CaF2 in Pnma, (010) surface, 3.6 Å film | DFT (LDA) | IP 9.34 eV; vs expt.: CaF2 (Fm-3m): ionisation energy = 11.96 eV (printed as work function, counted from valence band top)
ordered Mg0.4Zn0.6Te in Cm, No. 8, Ag replacing Zn (site 3 of 3), substituted fraction x = 1/9 | DFT-r2SCAN (remark: doubtful: it includes the strain energy of another functional's geometry) | ΔE_sub 1.52 eV
CoPdNiSi6 in Imm2, (100) surface, 3.8 Å film | DFT-r2SCAN | ⟨dNN⟩ 2.306 Å | film thickness measured between the outermost atomic centers 2.264 Å | shortest nearest-neighbor distance 2.276 Å
WMoO6 in Pmn21, sheet, 2 layers | rev-vdW-DF2 | conduction band minimum below the vacuum level 7.81 eV
InAlO3 in Cm, No. 8 | DFT-PBEsol | cell volume per atom 11.1 Å³/atom
LiCuO2 in C2/m, No. 12, (100) face, 5.0 Å slab | WC | IP 6.08 eV
ordered WSe0.5Te1.5 in Pmm2, No. 25 | rev-vdW-DF2 | ΔEf -0.16 eV per atom
Ge7C in P-43m, No. 215 | GFN1-xTB (tight binding) | cell volume per atom 21.3 Å³/atom
HfMoN2O2 in C2/m, No. 12 | DFT-r2SCAN | shortest nearest-neighbor distance 1.771 Å
ordered Ge0.5Si0.5O2 in C222_1, No. 20, (110) face, 10.0 Å slab | revTPSS | conduction band minimum below the vacuum level 4.13 eV
Ti2GaAl in Pmmm | DFT-PBEsol | DOS near EF (about ±0.2 eV) 0.816 states/eV per atom | G_VRH 72.54 GPa | E_VRH 182.5 GPa
ordered Ge0.5Sn0.5O2 in P2_1/c, No. 14, (001) face, 10.3 Å slab | DFT-PBE | calculated direct band gap 1.106 eV